DFT results

La6Ge2Bi in Immm
functional: DFT (r2SCAN)
plasma frequency: 1.57 eV
rms Fermi velocity: 2.04 ×10⁵ m/s
resistivity times mean free path: 44.0 ×10⁻¹⁶ Ω m²
lowest plasma frequency: 1.49 eV
highest plasma frequency: 1.72 eV
resistivity times mean free path along best axis: 38.0 ×10⁻¹⁶ Ω m²

Zn6Mn in Fm-3m
functional: DFT (r2SCAN)
plasma frequency: 4.39 eV
rms Fermi velocity: 7.67 ×10⁵ m/s
resistivity times mean free path: 20.9 ×10⁻¹⁶ Ω m²

PtNi in P4/nmm
functional: DFT (r2SCAN)
plasma frequency: 6.66 eV
rms Fermi velocity: 5.41 ×10⁵ m/s
resistivity times mean free path: 7.02 ×10⁻¹⁶ Ω m²
lowest plasma frequency: 5.76 eV
highest plasma frequency: 7.07 eV
resistivity times mean free path along best axis: 6.47 ×10⁻¹⁶ Ω m²

RuMoBaP2 in I-4m2
functional: DFT (r2SCAN)
plasma frequency: 3.20 eV
rms Fermi velocity: 3.71 ×10⁵ m/s
resistivity times mean free path: 19.0 ×10⁻¹⁶ Ω m²
lowest plasma frequency: 0.79 eV
highest plasma frequency: 3.88 eV
resistivity times mean free path along best axis: 13.0 ×10⁻¹⁶ Ω m²

CsEuS2 in R-3m
functional: r2SCAN+rVV10
plasma frequency: 1.16 eV
rms Fermi velocity: 1.42 ×10⁵ m/s
resistivity times mean free path: 65.1 ×10⁻¹⁶ Ω m²
lowest plasma frequency: 0.35 eV
highest plasma frequency: 1.40 eV
resistivity times mean free path along best axis: 46.5 ×10⁻¹⁶ Ω m²

In2PtMg3La3 in P-62m
functional: DFT (r2SCAN)
plasma frequency: 2.48 eV
rms Fermi velocity: 2.52 ×10⁵ m/s
resistivity times mean free path: 23.8 ×10⁻¹⁶ Ω m²
lowest plasma frequency: 2.47 eV
highest plasma frequency: 2.49 eV
resistivity times mean free path along best axis: 23.2 ×10⁻¹⁶ Ω m²

La5Pt2Ge5 in C2/m
functional: DFT (r2SCAN)
plasma frequency: 1.91 eV
rms Fermi velocity: 2.92 ×10⁵ m/s
resistivity times mean free path: 42.1 ×10⁻¹⁶ Ω m²
lowest plasma frequency: 1.53 eV
highest plasma frequency: 2.16 eV
resistivity times mean free path along best axis: 35.9 ×10⁻¹⁶ Ω m²

Ga2Ni4Sr in I4/mcm
functional: DFT (r2SCAN)
plasma frequency: 3.22 eV
rms Fermi velocity: 2.56 ×10⁵ m/s
resistivity times mean free path: 14.3 ×10⁻¹⁶ Ω m²
lowest plasma frequency: 2.59 eV
highest plasma frequency: 4.20 eV
resistivity times mean free path along best axis: 9.12 ×10⁻¹⁶ Ω m²

SrLa3Co in Cmmm
functional: DFT (r2SCAN)
plasma frequency: 2.29 eV
rms Fermi velocity: 2.24 ×10⁵ m/s
resistivity times mean free path: 23.2 ×10⁻¹⁶ Ω m²
lowest plasma frequency: 2.24 eV
highest plasma frequency: 2.32 eV
resistivity times mean free path along best axis: 21.0 ×10⁻¹⁶ Ω m²

Hf2Sc4C3S3 in C2/c
functional: DFT (r2SCAN)
plasma frequency: 3.52 eV
rms Fermi velocity: 5.09 ×10⁵ m/s
resistivity times mean free path: 20.8 ×10⁻¹⁶ Ω m²
lowest plasma frequency: 0.71 eV
highest plasma frequency: 4.30 eV
resistivity times mean free path along best axis: 14.0 ×10⁻¹⁶ Ω m²

Zr2Fe2Al in Cmmm
functional: DFT (r2SCAN)
plasma frequency: 3.92 eV
rms Fermi velocity: 4.35 ×10⁵ m/s
resistivity times mean free path: 14.9 ×10⁻¹⁶ Ω m²
lowest plasma frequency: 2.69 eV
highest plasma frequency: 4.75 eV
resistivity times mean free path along best axis: 10.1 ×10⁻¹⁶ Ω m²

HfZrAu6 in C2/m
functional: DFT (r2SCAN)
plasma frequency: 5.18 eV
rms Fermi velocity: 6.30 ×10⁵ m/s
resistivity times mean free path: 12.1 ×10⁻¹⁶ Ω m²
lowest plasma frequency: 4.43 eV
highest plasma frequency: 5.60 eV
resistivity times mean free path along best axis: 10.3 ×10⁻¹⁶ Ω m²

Sn3AuSr in Cmmm
functional: DFT (r2SCAN)
plasma frequency: 4.17 eV
rms Fermi velocity: 7.91 ×10⁵ m/s
resistivity times mean free path: 23.7 ×10⁻¹⁶ Ω m²
lowest plasma frequency: 2.44 eV
highest plasma frequency: 4.91 eV
resistivity times mean free path along best axis: 18.0 ×10⁻¹⁶ Ω m²

Pd2IrSc3 in P4/mmm
functional: DFT (r2SCAN)
plasma frequency: 5.42 eV
rms Fermi velocity: 6.10 ×10⁵ m/s
resistivity times mean free path: 11.0 ×10⁻¹⁶ Ω m²
lowest plasma frequency: 4.89 eV
highest plasma frequency: 6.34 eV
resistivity times mean free path along best axis: 8.74 ×10⁻¹⁶ Ω m²

Al8MoSc3 in R3m
functional: DFT (r2SCAN)
plasma frequency: 1.91 eV
rms Fermi velocity: 2.30 ×10⁵ m/s
resistivity times mean free path: 32.3 ×10⁻¹⁶ Ω m²
lowest plasma frequency: 1.09 eV
highest plasma frequency: 2.21 eV
resistivity times mean free path along best axis: 24.3 ×10⁻¹⁶ Ω m²

Tc2NbZr in P4/mmm
functional: DFT (r2SCAN)
plasma frequency: 6.53 eV
rms Fermi velocity: 6.07 ×10⁵ m/s
resistivity times mean free path: 8.51 ×10⁻¹⁶ Ω m²
lowest plasma frequency: 6.46 eV
highest plasma frequency: 6.57 eV
resistivity times mean free path along best axis: 8.34 ×10⁻¹⁶ Ω m²

LaInGe in P3m1
functional: DFT (r2SCAN)
plasma frequency: 1.90 eV
rms Fermi velocity: 4.94 ×10⁵ m/s
resistivity times mean free path: 73.9 ×10⁻¹⁶ Ω m²
lowest plasma frequency: 1.72 eV
highest plasma frequency: 1.98 eV
resistivity times mean free path along best axis: 71.7 ×10⁻¹⁶ Ω m²

GaIrFe2 in F-43m
functional: DFT (r2SCAN)
plasma frequency: 5.67 eV
rms Fermi velocity: 5.02 ×10⁵ m/s
resistivity times mean free path: 9.40 ×10⁻¹⁶ Ω m²
spin polarisation of current: 54 %

Zn8LaCa3 in P3m1
functional: DFT (r2SCAN)
plasma frequency: 3.63 eV
rms Fermi velocity: 4.91 ×10⁵ m/s
resistivity times mean free path: 19.5 ×10⁻¹⁶ Ω m²
lowest plasma frequency: 2.63 eV
highest plasma frequency: 4.04 eV
resistivity times mean free path along best axis: 16.3 ×10⁻¹⁶ Ω m²

GeNbS3 in Pnma
functional: r2SCAN+rVV10
plasma frequency: 2.00 eV
rms Fermi velocity: 2.97 ×10⁵ m/s
resistivity times mean free path: 39.0 ×10⁻¹⁶ Ω m²
lowest plasma frequency: 0.66 eV
highest plasma frequency: 3.27 eV
resistivity times mean free path along best axis: 15.0 ×10⁻¹⁶ Ω m²

AlGa2Sc6 in P-62m
functional: DFT (r2SCAN)
plasma frequency: 2.89 eV
rms Fermi velocity: 3.77 ×10⁵ m/s
resistivity times mean free path: 23.7 ×10⁻¹⁶ Ω m²
lowest plasma frequency: 1.39 eV
highest plasma frequency: 4.61 eV
resistivity times mean free path along best axis: 10.0 ×10⁻¹⁶ Ω m²

LaAg3Ga in Cmcm
functional: DFT (r2SCAN)
plasma frequency: 3.94 eV
rms Fermi velocity: 5.06 ×10⁵ m/s
resistivity times mean free path: 17.2 ×10⁻¹⁶ Ω m²
lowest plasma frequency: 3.65 eV
highest plasma frequency: 4.26 eV
resistivity times mean free path along best axis: 15.1 ×10⁻¹⁶ Ω m²

CuIr3Ca2Si4 in P-4m2
functional: DFT (r2SCAN)
plasma frequency: 4.25 eV
rms Fermi velocity: 4.65 ×10⁵ m/s
resistivity times mean free path: 13.6 ×10⁻¹⁶ Ω m²
lowest plasma frequency: 2.73 eV
highest plasma frequency: 4.83 eV
resistivity times mean free path along best axis: 10.9 ×10⁻¹⁶ Ω m²

Fe2NbAl in P4/mmm
functional: DFT (r2SCAN)
plasma frequency: 2.84 eV
rms Fermi velocity: 3.35 ×10⁵ m/s
resistivity times mean free path: 23.1 ×10⁻¹⁶ Ω m²
lowest plasma frequency: 2.70 eV
highest plasma frequency: 3.10 eV
resistivity times mean free path along best axis: 20.5 ×10⁻¹⁶ Ω m²

Au3La2As3 in P63/mcm
functional: r2SCAN+rVV10
plasma frequency: 1.01 eV
rms Fermi velocity: 4.70 ×10⁵ m/s
resistivity times mean free path: 261 ×10⁻¹⁶ Ω m²
lowest plasma frequency: 0.36 eV
highest plasma frequency: 1.21 eV
resistivity times mean free path along best axis: 189 ×10⁻¹⁶ Ω m²

L10 NiCo
functional: DFT (r2SCAN)
plasma frequency: 7.44 eV
rms Fermi velocity: 6.11 ×10⁵ m/s
resistivity times mean free path: 6.46 ×10⁻¹⁶ Ω m²
lowest plasma frequency: 7.17 eV
highest plasma frequency: 7.57 eV
resistivity times mean free path along best axis: 6.08 ×10⁻¹⁶ Ω m²

Bi3Pd5Ca2 in Cmc21
functional: DFT (r2SCAN)
plasma frequency: 2.62 eV
rms Fermi velocity: 4.00 ×10⁵ m/s
resistivity times mean free path: 30.4 ×10⁻¹⁶ Ω m²
lowest plasma frequency: 1.39 eV
highest plasma frequency: 3.68 eV
resistivity times mean free path along best axis: 16.2 ×10⁻¹⁶ Ω m²

LiPu2Br6 in P-31m
functional: r2SCAN+rVV10
plasma frequency: 0.33 eV
rms Fermi velocity: 0.42 ×10⁵ m/s
resistivity times mean free path: 197 ×10⁻¹⁶ Ω m²
lowest plasma frequency: 0.10 eV
highest plasma frequency: 0.40 eV
resistivity times mean free path along best axis: 137 ×10⁻¹⁶ Ω m²

Dy2Pd2Cd in P4/mbm
functional: DFT (r2SCAN)
plasma frequency: 3.95 eV
rms Fermi velocity: 4.36 ×10⁵ m/s
resistivity times mean free path: 15.5 ×10⁻¹⁶ Ω m²
lowest plasma frequency: 3.45 eV
highest plasma frequency: 4.17 eV
resistivity times mean free path along best axis: 15.1 ×10⁻¹⁶ Ω m²

Al2Ni3Ti in P4/mmm
functional: DFT (r2SCAN)
plasma frequency: 5.31 eV
rms Fermi velocity: 4.63 ×10⁵ m/s
resistivity times mean free path: 8.55 ×10⁻¹⁶ Ω m²
lowest plasma frequency: 4.33 eV
highest plasma frequency: 5.73 eV
resistivity times mean free path along best axis: 7.06 ×10⁻¹⁶ Ω m²

Pd3Mn in Fm-3m
functional: DFT (r2SCAN)
plasma frequency: 2.76 eV
rms Fermi velocity: 3.98 ×10⁵ m/s
resistivity times mean free path: 29.9 ×10⁻¹⁶ Ω m²

Rh3Si4 in Pnma
functional: DFT (r2SCAN)
plasma frequency: 3.24 eV
rms Fermi velocity: 6.98 ×10⁵ m/s
resistivity times mean free path: 33.2 ×10⁻¹⁶ Ω m²
lowest plasma frequency: 1.87 eV
highest plasma frequency: 4.41 eV
resistivity times mean free path along best axis: 17.8 ×10⁻¹⁶ Ω m²